Simulation summary

formula & case & functional & remark & result \\
\hline
bcc W(110)/B/bcc W(110) junction with 12.3 B atoms per nm² & listed from the bottom up, close-packed rows parallel & PBEsol + Landauer transport & the same calculation in r2SCAN missed its lab check on sharp joins of pure metals; an idealized interface & area-specific resistance 1.11 fΩ m²; electron reflection coefficient R (mean) 49.7 %; Landauer conductance per unit cross-sectional area 0.4482 ×10¹⁵ S/m² \\
the asymmetric 90° grain boundary (1 0 -3)/(-5 3 6) in Os2Al3-type Ru2Al3 & - & r2SCAN + Landauer transport & this method missed its lab check on pure metals' clean boundaries & area-specific resistance 2.89 fΩ m²; average probability that an electron coming from the (1 0 $\bar{3}$) grain is reflected 54.6 %; average probability that an electron coming from the ($\bar{5}$ 3 6) grain is reflected 60.8 %; Landauer conductance per unit cross-sectional area 0.1995 ×10¹⁵ S/m² \\
(111)[1-10] symmetric tilt grain boundary in θ-CuAl2 & - & LAK + Landauer transport & the same calculation in r2SCAN missed its lab check on pure metals' clean boundaries; may include another fault beside the boundary; a lower structure may exist & area-specific resistance 0.873 fΩ m²; electron reflection coefficient R (mean) 45.4 %; Landauer conductance per unit cross-sectional area 0.5194 ×10¹⁵ S/m² \\
the asymmetric 52.2° grain boundary (5 -11 3)/(-5 -9 7) (Σ31) in fcc Al & - & r2SCAN + Landauer transport & this method missed its lab check & area-specific resistance 0.346 fΩ m²; average probability that an electron coming from the (5 $\bar{1}$1 3) grain is reflected 33.5 %; average probability that an electron coming from the ($\bar{5}$ $\bar{9}$ 7) grain is reflected 31.9 %; Landauer conductance per unit cross-sectional area 0.9464 ×10¹⁵ S/m² \\
RhAl (CsCl prototype) with Al-for-Rh substitution at the asymmetric (3 $\bar{4}$ 0)/(2 $\bar{1}$1 10) CSL boundary (Σ75, 52.2°) & lowest arrangement found, 6.01 antisite atoms per nm² & r2SCAN + Landauer transport & this method missed its lab check on pure metals' clean boundaries & area-specific resistance 4.86 fΩ m²; average probability that an electron coming from the (3 $\bar{4}$ 0) grain is reflected 67.1 %; average probability that an electron coming from the (2 $\bar{1}$1 10) grain is reflected 66.9 %; Landauer conductance per unit cross-sectional area 0.1380 ×10¹⁵ S/m² \\
fcc Rh/CsCl-type RuAl interface with (111)/(110) orientation & listed from the bottom up, matched at 10:5 surface cells, strained by up to 2.5%, close-packed rows parallel & LAK + Landauer transport & the same calculation in r2SCAN missed its lab check on sharp joins of pure metals; an idealized interface & area-specific resistance 1.05 fΩ m²; R̄ (incident from bottom Rh) 72.8 %; mean R for electrons entering the interface from the upper RuAl 54.9 %; Landauer conductance per unit cross-sectional area 0.6070 ×10¹⁵ S/m² \\
Cu-Cu contact between fcc (111) faces with interfacial Si at 7.5 at/nm² & listed from the bottom up, close-packed rows parallel, the two leads twinned & PBEsol + Landauer transport & the same calculation in r2SCAN missed its lab check on sharp joins of pure metals; an idealized interface; a lower structure may exist & area-specific resistance 0.276 fΩ m²; electron reflection coefficient R (mean) 23.5 %; Landauer conductance per unit cross-sectional area 0.8524 ×10¹⁵ S/m² \\
TiSi$_{2}$ (C54) (101) twin boundary & with a the shortest axis and c the longest & PBEsol + Landauer transport & the same calculation in r2SCAN missed its lab check on pure metals' clean boundaries & area-specific resistance 0.942 fΩ m²; electron reflection coefficient R (mean) 37.7 %; Landauer conductance per unit cross-sectional area 0.4002 ×10¹⁵ S/m² \\
N-terminated rock-salt TaN(111) / bcc W(110) junction & listed from the bottom up, matched at 5:6 surface cells, strained by up to 1%, each crystal's close-packed rows turned from the last one's by 19° & PBEsol + Landauer transport & the same calculation in r2SCAN missed its lab check on sharp joins of pure metals; an idealized interface & area-specific resistance 1.94 fΩ m²; ⟨R⟩ for electrons incident from the bottom TaN 78.6 %; average probability that an electron coming from the upper W is reflected 60.5 %; Landauer conductance per unit cross-sectional area 0.3590 ×10¹⁵ S/m² \\
the Al-terminated θ-CuAl2(110) / 3 atomic planes of Ta-terminated rock-salt TaN(111) / Al-terminated θ-CuAl2(110) junction & listed from the bottom up, matched at 3:7:3 surface cells, strained by up to 2.1%, each crystal's close-packed rows turned from the last one's by 17° then 17° & r2SCAN + Landauer transport & this method missed its lab check on sharp joins of pure metals; an idealized interface; a layer is distorted or partly rebuilt; may not be converged & area-specific resistance 2.17 fΩ m²; electron reflection coefficient R (mean) 66.0 %; Landauer conductance per unit cross-sectional area 0.3040 ×10¹⁵ S/m² \\
Σ75 (7-51)[11-2] symmetric tilt grain boundary in fcc Ir & - & PBEsol + SOC + Landauer transport & the same calculation in r2SCAN missed its lab check & area-specific resistance 0.497 fΩ m²; electron reflection coefficient R (mean) 49.0 %; Landauer conductance per unit cross-sectional area 0.9869 ×10¹⁵ S/m² \\
Σ29 (423)[11-2] symmetric tilt grain boundary in rock-salt TiN & - & LAK + Landauer transport & the same calculation in r2SCAN missed its lab check on pure metals' clean boundaries & area-specific resistance 1.16 fΩ m²; electron reflection coefficient R (mean) 60.1 %; Landauer conductance per unit cross-sectional area 0.5193 ×10¹⁵ S/m² \\
D022 Al3Ti(112) / 7.3 Cl atoms per nm² / D022 Al3Ti(112) junction & listed from the bottom up, close-packed rows parallel, the two leads aligned & r2SCAN + Landauer transport & this method missed its lab check on sharp joins of pure metals; an idealized interface; it has moments that may be an artifact & area-specific resistance 6.02 fΩ m²; electron reflection coefficient R (mean) 75.6 %; Landauer conductance per unit cross-sectional area 0.1257 ×10¹⁵ S/m² \\
fcc Cu(111) / D513 Ni2Al3(11-20) junction & listed from the bottom up, matched at 12:2 surface cells, strained by up to 2.8%, close-packed rows parallel & LAK + Landauer transport & the same calculation in r2SCAN missed its lab check on sharp joins of pure metals; an idealized interface & area-specific resistance 0.793 fΩ m²; R̄ (incident from bottom Cu) 58.2 %; mean R for electrons entering the interface from the upper Ni$_{2}$Al$_{3}$ 15.6 %; Landauer conductance per unit cross-sectional area 0.4656 ×10¹⁵ S/m² \\
N-terminated rock-salt TiN(111) / MnP-type NiSi(010) junction & listed from the bottom up, matched at 15:4 surface cells, strained by up to 3%, each crystal's close-packed rows turned from the last one's by 6° & LAK + Landauer transport & the same calculation in r2SCAN missed its lab check on sharp joins of pure metals; an idealized interface & area-specific resistance 2.90 fΩ m²; ⟨R⟩ for electrons incident from the bottom TiN 81.6 %; mean R for electrons entering the interface from the upper NiSi 57.9 %; Landauer conductance per unit cross-sectional area 0.2405 ×10¹⁵ S/m² \\
Ti-terminated rock-salt TiN(111) / bcc W(110) junction & listed from the bottom up, matched at 9:10 surface cells, strained by up to 0.9%, close-packed rows parallel & PBEsol + Landauer transport & the same calculation in r2SCAN missed its lab check on sharp joins of pure metals; an idealized interface & area-specific resistance 1.69 fΩ m²; ⟨R⟩ for electrons incident from the bottom TiN 71.2 %; average probability that an electron coming from the upper W is reflected 57.4 %; Landauer conductance per unit cross-sectional area 0.3815 ×10¹⁵ S/m² \\
hcp Ru(0001) / 4 atomic planes of bcc Ta(110) / CsCl-type NiAl(110) junction & listed from the bottom up, matched at 15:12:8 surface cells, strained by up to 2.5%, each crystal's close-packed rows turned from the last one's by 4° then 4° & LAK + Landauer transport & the same calculation in r2SCAN missed its lab check on sharp joins of pure metals; an idealized interface & area-specific resistance 2.20 fΩ m²; R̄ (incident from bottom Ru) 80.4 %; mean R for electrons entering the interface from the upper NiAl 67.3 %; Landauer conductance per unit cross-sectional area 0.3356 ×10¹⁵ S/m² \\
Σ17 (410)[001] symmetric tilt grain boundary in fluorite NiSi2 & - & PBEsol + Landauer transport & the same calculation in r2SCAN missed its lab check on pure metals' clean boundaries; a lower structure may exist & area-specific resistance 3.02 fΩ m²; electron reflection coefficient R (mean) 62.7 %; Landauer conductance per unit cross-sectional area 0.2080 ×10¹⁵ S/m² \\
fcc Cu(111) / Al3W-terminated P6322 Al5W(10-10) junction & listed from the bottom up, matched at 8:1 surface cells, strained by up to 1.9%, each crystal's close-packed rows turned from the last one's by 8° & LAK + Landauer transport & the same calculation in r2SCAN missed its lab check on sharp joins of pure metals; an idealized interface & area-specific resistance 3.01 fΩ m²; R̄ (incident from bottom Cu) 82.2 %; mean R for electrons entering the interface from the upper Al$_{5}$W 37.8 %; Landauer conductance per unit cross-sectional area 0.1990 ×10¹⁵ S/m² \\
symmetric tilt grain boundary (201)[010] of C11b-type WSi$_{2}$ & - & PBEsol + Landauer transport & the same calculation in r2SCAN missed its lab check on pure metals' clean boundaries; a lower structure may exist; sensitive to the cell, as the crystal has few channels & area-specific resistance 5.62 fΩ m²; electron reflection coefficient R (mean) 45.0 %; Landauer conductance per unit cross-sectional area 0.07995 ×10¹⁵ S/m² \\
Σ99 (557)[1-10] symmetric tilt grain boundary in fcc Au & - & PBEsol + SOC + Landauer transport & the same calculation in r2SCAN missed its lab check; a lower structure may exist; may depend on the cell's size; the boundary changed form in its last relaxation & area-specific resistance 0.244 fΩ m²; electron reflection coefficient R (mean) 17.1 %; Landauer conductance per unit cross-sectional area 0.7013 ×10¹⁵ S/m² \\
hcp Ru(0001)/12.3 S atoms per nm²/hcp Ru(0001) junction & listed from the bottom up, close-packed rows parallel & r2SCAN + Landauer transport & this method missed its lab check on sharp joins of pure metals; an idealized interface & area-specific resistance 0.864 fΩ m²; electron reflection coefficient R (mean) 59.4 %; Landauer conductance per unit cross-sectional area 0.6883 ×10¹⁵ S/m² \\
hcp Ru(0001) / 12 atomic planes of O-terminated rutile RuO2(100) / hcp Ru(0001) junction & listed from the bottom up, matched at 12:5:12 surface cells, strained by up to 3%, close-packed rows parallel & PBEsol + Landauer transport & the same calculation in r2SCAN missed its lab check on sharp joins of pure metals; an idealized interface; a layer is distorted or partly rebuilt; its magnetic state is unsure; a lower structure may exist & area-specific resistance 2.70 fΩ m²; electron reflection coefficient R (mean) 82.1 %; Landauer conductance per unit cross-sectional area 0.3042 ×10¹⁵ S/m² \\
fcc Cu(111) / 4 atomic planes of bcc Ta(110) / hcp Ru(0001) junction & listed from the bottom up, matched at 25:18:22 surface cells, strained by up to 1.4%, each crystal's close-packed rows turned from the last one's by 10° then 5° & LAK + Landauer transport & the same calculation in r2SCAN missed its lab check on sharp joins of pure metals; an idealized interface & area-specific resistance 2.05 fΩ m²; R̄ (incident from bottom Cu) 67.8 %; average probability that an electron coming from the upper Ru is reflected 78.9 %; Landauer conductance per unit cross-sectional area 0.3583 ×10¹⁵ S/m² \\